HSE06 predicts that the (010) surface of ScAlO3 (space group P21/m) (9.7 Å film) has an E<sub>surf</sub> of 1.58 J/m2.
r2SCAN predicts that rhombohedral GaCo<sub>3</sub>Mg<sub>2</sub> (space group R-3m) has a cell length a of 4.896 Å and a c of 12.07 Å.
vdW-DF-C09 gives orthorhombic Zn<sub>2</sub>CuAu (space group Pmmn) an electronic density of states near the Fermi level (within about 0.4 eV) of 0.259 states/eV per atom.
AM05 gives a neutral Ir vacancy in IrRhCuSi (space group F-43m) (32-atom cell, from the pure elements) (remark: doubtful: it includes the strain energy of another functional's geometry) a formation enthalpy of 1.26 eV.